First-principles data

compound; space group; functional; result
aluminum diboride; P6/mmm; LDA; electronic DOS in a window of about ±0.2 eV centered on the Fermi energy 0.121 states/eV per atom
rocksalt yttrium monotelluride; -; r2SCAN; "electronic DOS in a window of about ±0.2 eV centered on the Fermi energy 0.556 states/eV per atom; average Fermi velocity 8.235 10⁵ m/s"